{"formula": "V5Cr4Zn", "sg": "#123", "case": "(101) surface, 5.7 Å thick film", "xc": "HSE", "density of states within about 0.2 eV of the Fermi level [states/eV per atom]": 0.557}
{"formula": "delafossite CuInO2", "sg": "R-3m", "case": "Ca substituting for In, 1 in 7", "xc": "r²SCAN", "lattice constant a [Å]": 3.324, "lattice constant c [Å]": 17.36, "mean distance from the doped site to its 6 nearest neighbours [Å]": 2.324, "change in volume per atom [%]": 1.252}
{"formula": "SrSnO3", "sg": "Imma", "case": "K substituting for Sr, 1 in 6", "xc": "MS1", "remark": "doubtful: it includes the strain energy of another functional's geometry", "substitution energy [eV]": 4.84}
{"formula": "CoFe", "sg": "#187", "case": "neutral Fe-site vacancy, cobalt-rich, 36 atoms/cell", "xc": "GGA-PBEsol", "remark": "doubtful: it relaxed to a cell whose proportions differ from the given one's by over 8%", "formation energy [eV]": 1.81}